Au2SnGe (R-3m); r²SCAN; Au 5d PDOS at EF (states/eV/Au atom): 0.11; Sn 5s PDOS at EF (states/eV/Sn atom): 0.093; Sn 5p PDOS at EF (states/eV/Sn atom): 0.52; Ge 4s PDOS at EF (states/eV/Ge atom): 0.054; Ge 4p PDOS at EF (states/eV/Ge atom): 0.70
V4CoRu5 (P4/mmm); r²SCAN; V 3d PDOS at EF (states/eV/V atom): 0.98; Co 3d PDOS at EF (states/eV/Co atom): 0.73; Ru 4d PDOS at EF (states/eV/Ru atom): 0.47